Calculations on AuSm3O6 (space group P-1, #2) with hybrid DFT (HSE06) yield a static dielectric constant ε0 of 15.9.